First-principles data

α-cristobalite SiO2(101) with 4.9 NH2 per nm², etch step (*O)2SiF2 + HF(g) + HF(g) → (*O)SiF3 + *OH + HF(g) (HF breaking the Si-O back bond, with a second HF as the proton's relay; once the site has reacted with 1 HF), 1.63 nm² cell / HSE06-D3(BJ)//r2SCAN+rVV10 with a ωB97M-V cluster correction (remark: not checked against measurements; a better way to the gas may need less; the surface is metastable, as it has a lower form) / desorption energy of the gas-phase product: 0.43 eV
Si(100)-(2×1) passivated with one Cl per dimer atom (two per dimer), etch step (*Si)SiCl3 + Br(g) → *Si• + SiBrCl3(g) (Br• breaking the last Si-Si back bond; once the site has reacted with 2 Cl2), 1.18 nm² cell / HSE06-D3(BJ)//r2SCAN+rVV10 (remark: not checked against measurements; includes the strain of a crowded layer; its electronic state is in doubt) / desorption energy (E_des) of the gas-phase product: 0.41 eV
amorphous Si3N4 with 4.3 NH2 and 4.3 NH per nm², etch step (*N)SiF3 + HCl(g) → *NH + SiClF3(g) (HCl breaking the last Si-N back bond; once the site has reacted with 2 HF), at the Si that starts bonded to F at 1.57, F at 1.58, F at 1.59 and N at 1.68 Å, whose 1.68 Å bond breaks, 1.16 nm² cell / r2SCAN+rVV10 (remark: not checked against measurements; a better way to the gas may need less; its edge-sharing tetrahedra may be unusually reactive; one patch of a glass that a learned potential made; one site of one small amorphous model; the reference surface relaxed to a lower form; the surface is metastable, as it has a lower form) / desorption energy of the gas-phase product: 0.23 eV
hydroxylated α-Al₂O₃(0001) with 15.3 bridging OH/nm², reaction O-H* + CoCp(CO)2 → O-Co(CO)2* + CpH (first ligand exchange), 1.37 nm² cell / ωB97M-V//r2SCAN+rVV10 (remark: not checked against measurements; includes a rearrangement after desorption; other bonds change too) / E_des of the gaseous product: -1.09 eV